amorphous In-Ga-Zn oxide (In:Ga:Zn = 2:1:3), 36 Zn atoms, defect-free, quenched sample 3 by HSE06 on r²SCAN geometries (remark: such values missed their lab check; a learned potential made the glass) → mean absolute C_Q(⁶⁷Zn) (all sites) 23.3 MHz, average absolute ⁶⁷Zn NQCC (C_Q) across the 31 sites bonded to 4 O atoms 22.0 MHz